DFT results

formula; symmetry; case; functional; remark; result
Hf8C4N3; C2/m; neutral O interstitial, 30-atom cell; r2SCAN meta-GGA; -; largest shift of a host atom 0.030 Å
MnFe2Ni; P4mm; Cu-for-Ni substitution (Cu_Ni), 1/9 substitution; DFT (PBEsol); doubtful; "density of states within about 0.4 eV of the Fermi level 1.231 states/eV per atom; spin polarisation near the Fermi level 11.47 %; net spin moment of the cell 21.88 μB; largest spin moment on one atom 2.046 μB"